crystal	symmetry	case	theory	result
Sc2AsSe	C2/m	-	SCAN	density of states within about 0.4 eV of the Fermi energy 0.409 states/eV per atom
Ta4TeSe7	P3m1	-	DFT-r2SCAN	density of states within about 0.4 eV of the Fermi energy 0.486 states/eV per atom
orthorhombic La3P2Te	No. 71	-	r²SCAN+SOC	density of states within about 0.4 eV of the Fermi energy 0.345 states/eV per atom
orthorhombic Sc3Sb2Te	No. 71	-	r²SCAN+SOC	density of states within about 0.4 eV of the Fermi energy 0.441 states/eV per atom
hexagonal aluminum diboride	No. 191	-	SCAN	density of states within about 0.4 eV of the Fermi energy 0.127 states/eV per atom
monoclinic V2Se5	No. 11	-	r²SCAN+D3(BJ)	density of states within about 0.4 eV of the Fermi energy 0.368 states/eV per atom; degree of spin polarisation around EF 45.81 %; largest single-site spin moment (m_max) 1.411 μ_B
tetragonal Ti8Fe3Ni	No. 89	with the lattice vectors of Zr8Fe3Ni	DFT-HSE06	density of states within about 0.4 eV of the Fermi energy 0.812 states/eV per atom
monoclinic SrInBi2	No. 12	-	vdW-DF-cx	density of states within about 0.4 eV of the Fermi energy 0.451 states/eV per atom